Simulation summary

r2SCAN+rVV10 on rescaled rev-vdW-DF2 geometries run on Mg_Rh in the outermost atomic layer of Rh(110) (remark: the same calculation in rev-vdW-DF2 missed its lab check on pure metals) finished: substitution energy (Mg taken from solid Mg, Rh returned to solid Rh) = -1.94 eV, segregation energy (from the like site 5.2 Å deep, negative if this site is favored) = -1.11 eV
PBEsol on rescaled r2SCAN geometries run on molybdenum (Mo) in Im-3m, substrate-free layer, 0.67 nm thick, parallel to the (110) plane, 3 atomic layers, with 7.1 H atoms/nm² adsorbed in an ordered layer on the top face, 300 K, current along [001] (remark: not checked against measurements) finished: ballistic conductance per width (Fermi level shifted by -0.2 eV) = 10.8 G₀/nm, ballistic conductance per width (Fermi level shifted by -0.1 eV) = 10.6 G₀/nm, ballistic conductance per width (Fermi level shifted by +0.1 eV) = 11.7 G₀/nm, ballistic conductance per width (Fermi level shifted by +0.2 eV) = 12.2 G₀/nm
r2SCAN+rVV10 run on a 2-atom Au cluster on bare TiN(111), ending in Ti, lowest form found, unreacted with the surface (remark: this method missed its lab check; the program warned about an electronic state; the slab's magnetism may be an artefact) finished: binding energy per atom against isolated adatoms (positive if bound) = 0.06 eV, energy to detach one atom as an isolated adatom = 0.12 eV, energy per atom relative to the bulk metal = -0.78 eV, binding energy per atom against free atoms (positive if bound) = 4.59 eV
PBEsol + Landauer transport run on the Σ41 (540)[001] symmetric tilt grain boundary in CsCl-type RuAl (remark: the same calculation in r2SCAN missed its lab check on pure metals' clean boundaries; a lower structure may exist; may depend on the cell's size; its magnetic state is unsure) finished: specific resistance of one spin channel alone (spin up) = 1.08 fΩ m², specific resistance of one spin channel alone (spin down) = 1.08 fΩ m²
DD-RSH-CAM run on rhombohedral barium titanate, chlorine at an interstitial site (remark: a lower state may be missing; the guest may have taken a host atom's site; this method missed its lab check) finished: transition level above valence band (+1/-1) = 3.50 eV, transition level below conduction band (+1/-1) = 1.80 eV
r2SCAN+rVV10 run on planar-constrained hexagonal h-AlN with 16.7% of the cations replaced by Lu, stress-free, one quasi-random Al40Lu8N48 cell finished: mean Bader charge of Al = 2.51 e, mean Bader charge of Lu = 1.93 e, mean Bader charge of N = -2.42 e
CCSD(T)//PBE0-D3(BJ) run on gas-phase reaction MnBr(CO)5 → Mn(CO)5 + Br (remark: a large T1 diagnostic) finished: bond dissociation enthalpy at 298 K = 277.9 kJ/mol
DFT-r2SCAN run on a-InGaZnO (In:Ga:Zn = 2:1:1), In atom (neighbours O at 2.04, 2.07, 2.07 and 2.12 Å; nearest metal Zn at 3.23 Å; 2.21 Å from the defect) at an O vacancy (charge +2; the missing O was bonded to 3 In and 1 Zn; nearest metals In at 2.2 Å, In at 2.6 Å, Zn at 2.7 Å, In at 2.7 Å and In at 3.3 Å) (remark: such values missed their lab check, which had only other elements; a learned potential made the glass; includes a lasting rearrangement of the glass) finished: quadrupole coupling C_Q of ¹¹⁵In = 298 MHz, field-gradient asymmetry η = 0.27
ωB97M-V/SMD//B3LYP-D4 with 12 explicit outer waters run on aqueous half-reaction [SeO2(OH)2] + 2 e⁻ ⇌ [SeO3]²⁻ + H2O (remark: the method's mean absolute error on like measurements is 0.19 V; a structure keeps a stray imaginary mode; a species often fell apart among outer waters) finished: standard reduction potential vs SHE = 0.73 V
LAK on r2SCAN geometries run on a-InGaZnO4 cooled at a rate of 270 × 10¹² K/s, In atom (neighbours O at 2.02, 2.11, 2.16, 2.20 and 2.26 Å; nearest metal Zn at 3.03 Å; 5.02 Å from the defect) at an O vacancy (charge +1; the missing O was bonded to 2 In and 2 Zn; nearest metals Zn at 1.9 Å, In at 2.2 Å, In at 2.3 Å, Zn at 2.5 Å and Zn at 3.2 Å) (remark: a learned potential made the glass; this form is never the stable one in HSE06) finished: net s spin on the atom (in its PAW sphere) = 0.004 electrons, net p spin on the atom (in its PAW sphere) = 0.002 electrons, net d spin on the atom (in its PAW sphere) = 0.000 electrons
PBEsol ΔSCF on r2SCAN+rVV10 geometries run on hydroxylated monoclinic HfO2 (001) facet with 7.6 μ-OH groups per nm², surface O atom (bonded to 2 Hf, and to Hf of the adsorbate; 0.1 Å below the adsorbate-free surface's top heavy atom; O-Hf 2.14 to 2.15 Å, O-adsorbate Hf 1.98 Å) beside the adsorbed product of the step O-H* + O-Hf(NEtMe)3* → (O)2Hf(NEtMe)2* + HNEtMe (earlier: Hf(NEtMe)4 binds at O-H and loses NEtMe as HNEtMe), coverage 0.95 per nm² (remark: its lab check passed, but had no case like this; the product may have lower forms) finished: core-level O 1s binding energy (from the vacuum level of the adsorbate-free surface, calibrated to one measured line) = 535.97 eV, core-level O 1s binding-energy shift (relative to the substrate's own line) = 0.57 eV
DFT-HSE06 run on regular Zn–O bond near the interface between amorphous InGaZnO4 and amorphous SiO2 on top of it, 0.6 Å into the amorphous SiO2 from interface 1, total charge 0, reaction: Zn-O + H2 → Zn-H + H-O (remark: one path at one site in one model; the bonds that change differ from those named; not checked against measurements) finished: energy of the initial state relative to the neutral site alone and H2 in the gas = 0.00 eV, energy of the transition state relative to the neutral site alone and H2 in the gas = 2.44 eV, energy of the final state relative to the neutral site alone and H2 in the gas = 2.07 eV